Computed values

formula & space group & method & computed E$_{gap}$ [eV] \\
\hline
BaSr$_{2}$RhBO$_{2}$N & P4/nmm & r2SCAN+rVV10 & 0.0 \\
YHf$_{5}$Zr$_{10}$O$_{29}$F & P1 & DD-r2SCANH with spin-orbit coupling & 2.2 \\